[DFT (PBEsol)] Σ37 (610)[001] symmetric tilt grain boundary in fcc Ag (remark: not checked against measurements): work of separation (W_sep) = 1.73 J/m^2
[HSE06 on r²SCAN geometries] amorphous In-Zn oxide (In:Zn = 1:3), Zn atom (neighbours O at 1.91, 1.94, 2.05 and 2.07 Å; nearest metal Zn at 2.86 Å; 2.52 Å from the defect) at interstitial H (charge +1; as a hydroxyl; nearest metals Zn at 2.5 Å, Zn at 2.5 Å, Zn at 2.5 Å, Zn at 2.6 Å and Zn at 2.7 Å) (remark: such values missed their lab check; a learned potential made the glass): nuclear quadrupole coupling constant C_Q of ⁶⁷Zn = 25.0 MHz, EFG tensor asymmetry = 0.56
[PBE0-D3(BJ) on r²SCAN+rVV10 geometries] amorphous Si28B6P4O75 (BPSG, 3 B : 2 P : 14 Si), one Xe atom, most stable site in a single supercell, center 3.08 Å from the nearest unperturbed host atom, shortest guest–host distance d(Xe–O) = 3.29 Å (remark: not checked against measurements; the glass is a bond-switching model): solution energy (relative to the free gas, negative if bound) = -0.12 eV
[r²SCAN+rVV10] CH2 adsorbed on bare Mo(110), coverage 0.89 per nm², intact (remark: this method missed its lab check): adsorption energy (negative if bound) = -4.81 eV